DFT results

monoclinic Ag₂ZnSiO₄(010) with a hexagonal Pt₂Ge(101̄0) overlayer; r²SCAN+rVV10; shortest interfacial contact distance 1.88 Å; interface dipole potential -0.15 eV
cubic GaP(111)A/cubic GaAs(111)B heterojunction, coincidence cell 4; r²SCAN+rVV10 with dielectric-dependent hybrid r²SCAN band edges (remark: not checked against measurements); valence band discontinuity ΔEv (positive if higher in GaP) -0.49 eV; conduction band discontinuity ΔEc (positive if higher in GaP) 0.47 eV
orthorhombic GeSe(100) with a tetragonal Ta₂Si(101) overlayer; r²SCAN+rVV10 (remark: this method failed a lab check: work of separation); ideal work of separation (W_sep) 2.19 J m-2
Fm-3m Ag(111) on R-3 NiTiO3(0001); r²SCAN+rVV10 (remark: this method failed a lab check: work of separation); ideal work of separation (W_sep) 1.12 J m-2
Fm-3m HfO2(110) on P-4m2 AlInAs2(100) [zincblende (110)]; r²SCAN+rVV10; ideal work of separation (W_sep) 1.31 J m-2; shortest interfacial contact distance 1.71 Å; interface dipole potential -2.57 eV
amorphous La0.7Si0.3O1.41N0.16 on GaN; r2SCAN meta-GGA (remark: a learned potential made the glass); gate dielectric density 5.314 g/cm³; ion-clamped dielectric constant of the insulator 3.799
P42/mnm GeO2(100) on P63/mmc BaAgP(10-10); r²SCAN+rVV10 with HSE06 band edges; valence band discontinuity ΔEv (positive if higher in GeO₂) -3.69 eV; conduction band discontinuity ΔEc (positive if higher in GeO₂) -0.68 eV
Al₀.₇₅Ga₀.₂₅As₀.₂₅Sb₀.₇₅–AlAs₀.₆₂₅P₀.₀₆₂₅Sb₀.₃₁₂₅ heterointerface (substrate: InP(001)); HSE06 with spin–orbit coupling; conduction band discontinuity ΔEc (positive if higher in AlAs₀.₆₂₅P₀.₀₆₂₅Sb₀.₃₁₂₅) -0.232 eV; valence band discontinuity ΔEv (positive if higher in Al₀.₇₅Ga₀.₂₅As₀.₂₅Sb₀.₇₅) 0.513 eV; calculated band gap Eg of Al₀.₇₅Ga₀.₂₅As₀.₂₅Sb₀.₇₅ 1.237 eV; calculated band gap Eg of AlAs₀.₆₂₅P₀.₀₆₂₅Sb₀.₃₁₂₅ 1.518 eV
Al(111) on Sb2O3(100) (valentinite structure); r²SCAN+rVV10 with HSE06 band edges; n-type barrier height 1.17 eV
Ga(010) on Hf-ended HfB2(0001) (aluminium diboride structure); r²SCAN+rVV10; separation work 3.44 J m-2; metal–substrate work of adhesion Wa (not exceeding 2σ_metal) 2.64 J m-2; angle of contact 0 degrees; interface spacing 2.19 Å
Zr₃Au on a SiGe(100) substrate; r2SCAN meta-GGA; areal energy density of the interface -0.34 J m-2
cubic ZnGa₂O₄(100) with a cubic NdHg(100) overlayer; r²SCAN+rVV10 with HSE06 band edges (remark: this method failed a lab check: a barrier's change between two metals on one substrate; 4f levels left out); n-type barrier height 0.23 eV; p-type barrier height 4.18 eV
cubic NiO(100) with a monoclinic Ba₂ZnO₃(001) overlayer; r²SCAN+rVV10; ideal work of separation (W_sep) 1.02 J m-2; shortest interfacial contact distance 1.99 Å; interface dipole potential -1.20 eV
cubic RuAl(100) with a cubic MgO(100) overlayer; r²SCAN+rVV10 (remark: this method missed its lab check); static dielectric constant κ of the film's parent bulk crystal perpendicular to the interface 9.38; bulk high-frequency dielectric constant of the film material along the film normal 3.01
Hf₀.₉Si₀.₁O₁.₇₁N₀.₁₉ deposited on GaN; r2SCAN meta-GGA (remark: a learned potential made the glass); gate dielectric density 8.525 g/cm³; ion-clamped dielectric constant of the insulator 4.188
MoAl₅ on an AlGaAs₂(110) substrate; r²SCAN with HSE06 band edges (remark: this method failed its lab check); n-type barrier height 0.78 eV; p-type barrier height 0.96 eV
tetragonal MgGeAs₂(110)/tetragonal CdSiAs₂(110) heterojunction; r²SCAN+rVV10 with dielectric-dependent hybrid r²SCAN band edges (remark: not checked against measurements); valence band discontinuity ΔEv (positive if higher in MgGeAs₂) -0.16 eV; conduction band discontinuity ΔEc (positive if higher in MgGeAs₂) -0.02 eV
tetragonal Ba₂HfS₄(001) with a cubic LaPb₃(100) overlayer; r²SCAN+rVV10; shortest interfacial contact distance 2.78 Å; interface dipole potential 0.77 eV
tetragonal MnPt(101) with a hexagonal Mg(0001) overlayer; r²SCAN+rVV10; ideal work of separation (W_sep) 2.45 J m-2; shortest interfacial contact distance 2.57 Å; interfacial contact potential -1.12 eV
orthorhombic InVO₄(001) with a tetragonal CuPN₂(110) overlayer; r²SCAN+rVV10; ideal work of separation (W_sep) 1.56 J m-2; shortest interfacial contact distance 1.55 Å; interface dipole potential 0.54 eV
film of Mo(110) on HfSiO₄(101) (zircon structure); r²SCAN+rVV10 with HSE06 band edges; n-type barrier height 2.86 eV
cubic GaN(110) with a cubic AlAs(110) overlayer; r²SCAN+rVV10; ideal work of separation (W_sep) 1.75 J m-2; shortest interfacial contact distance 1.85 Å; interface dipole potential 0.18 eV
rhombohedral LaAlO₃(101̄4) with a tetragonal Zr₃Si(110) overlayer; r²SCAN+rVV10 (remark: this method failed a lab check: work of separation); ideal work of separation (W_sep) 2.36 J m-2
F-43m AlAs(100) on I-42m Cu2CdSnTe4(001); r²SCAN+rVV10; ideal work of separation (W_sep) 0.62 J m-2; shortest interfacial contact distance 2.36 Å; interface dipole potential 0.61 eV
Al₂O₃/crystalline Ta₃MoC₄ interface; r²SCAN with HSE06 band edges (remark: a learned potential made the glass; doubtful); p-type barrier height 4.285 eV
cubic ZnTe(110) with a cubic GaP(110) overlayer; r²SCAN+rVV10; ideal work of separation (W_sep) 0.42 J m-2; shortest interfacial contact distance 2.32 Å; interface dipole potential 0.17 eV
largely disordered BaTi on amorphous Al2O3 with 2 O/nm² between them; r2SCAN meta-GGA (remark: a learned potential made the glass); metal work function after separation from the dielectric 2.491 eV; unrelaxed W_sep 3.187 J m-2
BaZr₀.₇₅Sn₀.₂₅O₃–LaInO₃ heterointerface (substrate: BaZr₀.₇₅Sn₀.₂₅O₃(001)); a dielectric-dependent hybrid with spin–orbit coupling (remark: this method failed a lab check: barrier for electrons); conduction band discontinuity ΔEc (positive if higher in LaInO₃) -0.394 eV
monolayer SnSe on Ag(100); r²SCAN+rVV10; unrelaxed work of adhesion 0.891 J m-2; interface distance d 2.636 Å; contact work function 4.284 eV; sheet-induced vacuum level shift -0.266 eV
substitutional Sn on the Si site at the NiSi(010)/Si(001) interface, at a coverage of 1.69 × 10¹⁴ atoms cm⁻²; r2SCAN meta-GGA (remark: an idealized interface; this method failed its lab check); interfacial segregation energy (Si bulk reference) -0.43 eV; segregation energy from bulk NiSi -0.86 eV; E(impurity in NiSi) − E(impurity in Si) 0.43 eV; change in electron barrier height upon doping -0.05 eV
Li(110) on ZrSiO4(100) (zircon structure); r²SCAN+rVV10; interface spacing 1.31 Å
amorphous SiO₂/largely crystalline HfO₂ with a mixed oxide layer of 75% Ti and 25% Eu; r²SCAN with HSE06's opening (remark: a learned potential made the glass; 4f levels left out); calculated slab band gap 4.167 eV